Formula; Space group; Case; Method; Remark; Result
elemental silicon; -; F interstitial next to a substitutional Te dopant (Fᵢ–Te(Si)), most stable configuration of each charge state; DD-r²SCAN; -; "min eig(Pij), elastic dipole tensor, q = +1, EF − E_VBM = 0 (positive for expansion) 13.2 eV; middle eigenvalue of the elastic dipole tensor, charge state +1, EF at the valence band maximum (positive for lattice expansion) 13.2 eV; maximum principal elastic dipole, charge +1, EF − E_VBM = 0 (positive for expansion) 14.1 eV"
gallium mononitride; -; Ru interstitial (Ruᵢ), most stable configuration of each charge state; r2SCAN; not checked against measurements; "min eig(Pij), elastic dipole tensor, q = +2, EF − E_VBM = 0 (positive for expansion) 8.6 eV; middle eigenvalue of the elastic dipole tensor, charge state +2, EF at the valence band maximum (positive for lattice expansion) 22.1 eV; maximum principal elastic dipole, charge +2, EF − E_VBM = 0 (positive for expansion) 22.1 eV"
InGaZnO4; P2/m; F on O's site next to interstitial F, with its cations ordered, in its lowest form at each charge; HSE06; not checked against measurements; "lowest eigenvalue of the elastic dipole tensor in charge state 0 (positive for lattice expansion) 7.5 eV; middle principal value of the elastic dipole tensor Pij at q = 0 (positive = expands the crystal) 14.1 eV; largest principal value of the elastic dipole tensor in charge state 0 (positive for lattice expansion) 17.4 eV"
4H-carborundum; P6₃mc; substitutional Cd on the Si site (Cd(Si)), most stable configuration of each charge state; DD-r²SCAN; not checked against measurements; "lowest eigenvalue of the elastic dipole tensor in charge state 0 (positive for lattice expansion) 12.2 eV; middle principal value of the elastic dipole tensor Pij at q = 0 (positive = expands the crystal) 12.2 eV; largest principal value of the elastic dipole tensor in charge state 0 (positive for lattice expansion) 20.8 eV"
wurtzite AlN; P63mc; Ge on Al's site next to a vacancy of N, in its lowest form at each charge; DD-r²SCAN; not checked against measurements; "lowest eigenvalue of the elastic dipole tensor in charge state 0 (positive for lattice expansion) -5.4 eV; middle principal value of the elastic dipole tensor Pij at q = 0 (positive = expands the crystal) -5.4 eV; largest principal value of the elastic dipole tensor in charge state 0 (positive for lattice expansion) 14.3 eV"
m-zirconium(IV) oxide; -; H interstitial next to a H interstitial (Hᵢ–Hᵢ), most stable configuration of each charge state; DD-r²SCAN; "the pair may not be bound; not checked against measurements"; "min eig(Pij), elastic dipole tensor, q = +2, EF − E_VBM = 0 (positive for expansion) -5.0 eV; middle eigenvalue of the elastic dipole tensor, charge state +2, EF at the valence band maximum (positive for lattice expansion) 0.7 eV; maximum principal elastic dipole, charge +2, EF − E_VBM = 0 (positive for expansion) 11.4 eV"
C; Fd-3m; Hg on C's site, in its lowest form at each charge; r2SCAN; -; "min eig(Pij), elastic dipole tensor, q = -1, EF − E_VBM = 0 (positive for expansion) 40.3 eV; middle eigenvalue of the elastic dipole tensor, charge state -1, EF at the valence band maximum (positive for lattice expansion) 54.1 eV; maximum principal elastic dipole, charge -1, EF − E_VBM = 0 (positive for expansion) 54.1 eV"
alpha-Al2O3; R-3c; interstitial O next to interstitial O, in its lowest form at each charge; HSE06; not checked against measurements; "lowest eigenvalue of the elastic dipole tensor in charge state 0 (positive for lattice expansion) 25.1 eV; middle principal value of the elastic dipole tensor Pij at q = 0 (positive = expands the crystal) 32.9 eV; largest principal value of the elastic dipole tensor in charge state 0 (positive for lattice expansion) 61.2 eV"
C54 titanium disilicide; Fddd; vacant Ti site next to substitutional Ni on the Ti site (Va(Ti)–Ni(Ti)), ground-state configuration along the migration path; PBEsol; not checked against measurements; "lowest eigenvalue of the elastic dipole tensor (positive for lattice expansion) -13.4 eV; median of the three elastic dipole tensor eigenvalues (positive when the crystal tends to expand) -8.8 eV; largest principal value of the elastic dipole tensor (positive for lattice expansion) -4.8 eV"
beta-Si3N4; P63/m; Y on Si's site, in its lowest form at each charge; HSE06; not checked against measurements; "min eig(Pij), elastic dipole tensor, q = -1, EF − E_VBM = 0 (positive for expansion) 20.2 eV; middle eigenvalue of the elastic dipole tensor, charge state -1, EF at the valence band maximum (positive for lattice expansion) 29.9 eV; maximum principal elastic dipole, charge -1, EF − E_VBM = 0 (positive for expansion) 33.9 eV"
low quartz (silicon(IV) oxide); -; substitutional Sb on the Si site (Sb(Si)), most stable configuration of each charge state; HSE06; not checked against measurements; "min eig(Pij), elastic dipole tensor, q = +1, EF − E_VBM = 0 (positive for expansion) -2.0 eV; middle eigenvalue of the elastic dipole tensor, charge state +1, EF at the valence band maximum (positive for lattice expansion) 0.9 eV; maximum principal elastic dipole, charge +1, EF − E_VBM = 0 (positive for expansion) 2.1 eV"
beta-gallium sesquioxide; C2/m; substitutional Se on the O site (Se(O)), most stable configuration of each charge state; DD-r²SCAN; not checked against measurements; "min eig(Pij), elastic dipole tensor, q = +2, EF − E_VBM = 0 (positive for expansion) 6.9 eV; middle eigenvalue of the elastic dipole tensor, charge state +2, EF at the valence band maximum (positive for lattice expansion) 19.5 eV; maximum principal elastic dipole, charge +2, EF − E_VBM = 0 (positive for expansion) 26.6 eV"
hafnon (hafnium(IV) silicate); -; La interstitial (Laᵢ), ground-state configuration along the migration path; r2SCAN; not checked against measurements; "min eig(Pij), elastic dipole tensor, q = +3, EF − E_VBM = 0 (positive for expansion) 29.2 eV; middle eigenvalue of the elastic dipole tensor, charge state +3, EF at the valence band maximum (positive for lattice expansion) 30.1 eV; maximum principal elastic dipole, charge +3, EF − E_VBM = 0 (positive for expansion) 49.5 eV"
monoclinic hafnium(IV) oxide; -; Ru interstitial (Ruᵢ), most stable configuration of each charge state; r2SCAN; "the supercell may bias an open shell's anisotropy; not checked against measurements"; "min eig(Pij), elastic dipole tensor, q = +1, EF − E_VBM = 0 (positive for expansion) 4.4 eV; middle eigenvalue of the elastic dipole tensor, charge state +1, EF at the valence band maximum (positive for lattice expansion) 11.8 eV; maximum principal elastic dipole, charge +1, EF − E_VBM = 0 (positive for expansion) 17.0 eV"
hexagonal La2O3; P-3m1; Al on La's site next to F on O's site, in its lowest form at each charge; HSE06; "the supercell may bias an open shell's anisotropy; unreliable, as a carrier is only weakly bound; not checked against measurements"; "lowest eigenvalue of the elastic dipole tensor in charge state 0 (positive for lattice expansion) -7.1 eV; middle principal value of the elastic dipole tensor Pij at q = 0 (positive = expands the crystal) -4.6 eV; largest principal value of the elastic dipole tensor in charge state 0 (positive for lattice expansion) 2.9 eV"
gallium monoarsenide; -; W interstitial (Wᵢ), most stable configuration of each charge state; HSE06; -; "min eig(Pij), elastic dipole tensor, q = +2, EF − E_VBM = 0 (positive for expansion) 4.5 eV; middle eigenvalue of the elastic dipole tensor, charge state +2, EF at the valence band maximum (positive for lattice expansion) 6.0 eV; maximum principal elastic dipole, charge +2, EF − E_VBM = 0 (positive for expansion) 6.0 eV"
germanium; -; In interstitial (Inᵢ), ground-state configuration along the migration path; r2SCAN; "a rival form or path lies close; this method missed its lab check"; "min eig(Pij), elastic dipole tensor, q = +1, EF − E_VBM = 0 (positive for expansion) 11.7 eV; middle eigenvalue of the elastic dipole tensor, charge state +1, EF at the valence band maximum (positive for lattice expansion) 11.7 eV; maximum principal elastic dipole, charge +1, EF − E_VBM = 0 (positive for expansion) 18.0 eV"
HfZrO4; Pc; Al on Zr's site next to N on O's site, an ordered alloy, in its lowest form at each charge; r2SCAN; "the supercell may bias an open shell's anisotropy; not checked against measurements"; "min eig(Pij), elastic dipole tensor, q = +1, EF − E_VBM = 0 (positive for expansion) -0.5 eV; middle eigenvalue of the elastic dipole tensor, charge state +1, EF at the valence band maximum (positive for lattice expansion) 1.2 eV; maximum principal elastic dipole, charge +1, EF − E_VBM = 0 (positive for expansion) 3.5 eV"
magnesium monoxide; -; As interstitial (Asᵢ), ground-state configuration along the migration path; HSE06; not checked against measurements; "min eig(Pij), elastic dipole tensor, q = -1, EF − E_VBM = 0 (positive for expansion) 37.5 eV; middle eigenvalue of the elastic dipole tensor, charge state -1, EF at the valence band maximum (positive for lattice expansion) 44.4 eV; maximum principal elastic dipole, charge -1, EF − E_VBM = 0 (positive for expansion) 44.4 eV"
cubic yttrium sesquioxide; -; H interstitial next to substitutional Si on the Y site (Hᵢ–Si(Y)), most stable configuration of each charge state; HSE06; not checked against measurements; "min eig(Pij), elastic dipole tensor, q = +2, EF − E_VBM = 0 (positive for expansion) -11.2 eV; middle eigenvalue of the elastic dipole tensor, charge state +2, EF at the valence band maximum (positive for lattice expansion) -8.1 eV; maximum principal elastic dipole, charge +2, EF − E_VBM = 0 (positive for expansion) -5.1 eV"
bixbyite In2O3; Ia-3; interstitial H, in the lowest form on its migration path; HSE06; not checked against measurements; "min eig(Pij), elastic dipole tensor, q = +1, EF − E_VBM = 0 (positive for expansion) 2.8 eV; middle eigenvalue of the elastic dipole tensor, charge state +1, EF at the valence band maximum (positive for lattice expansion) 3.4 eV; maximum principal elastic dipole, charge +1, EF − E_VBM = 0 (positive for expansion) 5.3 eV"
CuAu-I ordered In₀.₅Ga₀.₅As; -; As-on-In antisite (As(In)), chemically ordered alloy, most stable configuration at every charge state; HSE06; not checked against measurements; "min eig(Pij), elastic dipole tensor, q = +1, EF − E_VBM = 0 (positive for expansion) -2.4 eV; middle eigenvalue of the elastic dipole tensor, charge state +1, EF at the valence band maximum (positive for lattice expansion) 0.2 eV; maximum principal elastic dipole, charge +1, EF − E_VBM = 0 (positive for expansion) 0.2 eV"